Simulation summary

| crystal | space group | system | method | remark | surface formation energy [J/m^2] | measured |
|---|---|---|---|---|---|---|
| rhombohedral CdHgSSe | R3m | (11-20) slab, 8.4 Å thin film | DFT (PBE) | doubtful: it includes the strain energy of another functional's geometry | 0.19 | - |
| monoclinic Cs2KRbS6 | Cm | (010) slab, 7.6 Å thin film | vdW-DF-cx | doubtful: it includes the strain energy of another functional's geometry | 0.39 | - |
| rock-salt GeC | Fm-3m | (001) slab, 10.8 Å thin film | r²SCAN+D3(BJ) | doubtful: it includes the strain energy of another functional's geometry | 1.10 | - |
| thortveitite-type Zn2V2O7 | - | (110) slab, 15.1 Å thin film | DFT (PBEsol) | - | 0.46 | - |
| AlAs | - | (110) slab, 4.0 Å thin film | MS2 | - | 0.73 | - |
| β-LiAg | Pm-3m | (110) slab, 8.8 Å thin film | PET-OMat-S (machine-learned potential) | - | 0.59 | - |
| cubic CrSi | P213 | (001) slab, 4.5 Å thin film | DFT (PBEsol) | doubtful | 2.11 | - |
| C11b Cr2Al | - | (110) slab, 10.3 Å thin film | SevenNet-l3i5 (machine-learned potential) | - | 2.83 | - |
| hexagonal FeNi | P-6m2 | (11-20) slab, 8.8 Å thin film | PET-OMat-S (machine-learned potential) | - | 2.33 | - |
| ZrO2 | P42/nmc | (101) surface, 8.8 Å film | rigid-ion Morse (force field) | doubtful: this method may have relaxed the cell to another structure than the given one | 1.58 | ZrO2 (tetragonal, P42/nmc): mean surface energy 0.9 J/m² (nanostructure, surface enthalpy, nanocrystalline samples, area from XRD crystallite size, oxide melt solution calorimetry) |
| InSb | - | (110) slab, 7.0 Å thin film | DFT-LDA | doubtful: it includes the strain energy of another functional's geometry | 0.53 | - |
| trigonal RuCoNiAl6 | P3m1 | (11-20) slab, 8.1 Å thin film | DFT (PBEsol) | - | 1.62 | - |
| SnCuO2 | P4/nmm | (100) surface, 7.7 Å film | DFT (PBEsol) | - | 0.51 | - |
| C40 NbSi2 | P6222 | (0001) surface, 8.8 Å film | DFT (PBEsol) | - | 2.50 | - |
| tetragonal Cs3BrI2 | P4/mmm | (110) slab, 12.5 Å thin film | DFT-LDA | doubtful: it includes the strain energy of another functional's geometry | 0.19 | - |
| trigonal Cd2HgS2Se | P3m1 | (11-20) slab, 8.5 Å thin film | DFT (PBE) | - | 0.25 | - |
| C40 WSi2 | - | (0001) slab, 4.4 Å thin film | r2SCAN meta-GGA | - | 2.20 | - |
| monoclinic Ag4SeTe | Pc | (010) slab, 4.3 Å thin film | PBEsol+D3(BJ) | doubtful: it includes the strain energy of another functional's geometry | 0.88 | - |
| orthorhombic Ga3AsP2 | Cmc21 | (100) slab, 17.5 Å thin film | vdW-DF-cx | doubtful: it includes the strain energy of another functional's geometry | 0.88 | - |
| tetragonal Sr2Pb3 | P4/mbm | (100) slab, 12.6 Å thin film | r²SCAN+D3(BJ) | doubtful: it includes the strain energy of another functional's geometry | 0.65 | - |
| monoclinic SnSi3CGe3 | Cm | (010) slab, 11.4 Å thin film | vdW-DF | doubtful: it includes the strain energy of another functional's geometry | 1.04 | - |
| rutile (TiO2) | - | (100) slab, 11.5 Å thin film | RPBE | doubtful: it includes the strain energy of another functional's geometry | 0.37 | TiO2 (rutile, P42/mnm): mean surface energy 2.2 J/m² (anhydrous surface) |
| CaBe2CS | P3m1 | (11-20) surface, 3.4 Å film | WC | doubtful: it includes the strain energy of another functional's geometry | 0.90 | - |
| monoclinic GaAlN2 | Cm | (010) slab, 6.3 Å thin film | MACE-MPA-0+D3(BJ) (machine-learned potential) | - | 2.23 | - |
| C54 TiSi2 | Fddd | (100) slab, 6.0 Å thin film | optB88-vdW | doubtful: it includes the strain energy of another functional's geometry | 2.15 | - |
| CuPt-ordered GaAlAs2 | - | (11-20) slab, 16.0 Å thin film | DFT (PBEsol) | - | 0.77 | - |
| orthorhombic Pt2GeSi | Pmn21 | (100) slab, 3.6 Å thin film | PW91 | doubtful: it includes the strain energy of another functional's geometry | 0.86 | - |
| tetragonal Bi2O2Se | I4/mmm | (101) slab, 11.1 Å thin film | DFT (PBEsol) | - | 0.51 | - |
| rhombohedral Sb | R-3m | (0001) surface, 18.4 Å film | PET-MAD-S 1.6 (machine-learned potential) | - | 0.19 | - |
| Ru | - | (0001) slab, 10.7 Å thin film | WC | doubtful: it includes the strain energy of another functional's geometry | 3.03 | - |
| rhombohedral CoFe | R-3m | (11-20) slab, 8.9 Å thin film | DFT (PBE) | - | 2.38 | - |
| rhombohedral ScInF6 | R-3 | (10-10) slab, 4.9 Å thin film | DFT (PBEsol) | doubtful: the cells may differ in a second way, such as a distortion that only some of them made, so their differences needn't come from the stated change | 0.47 | - |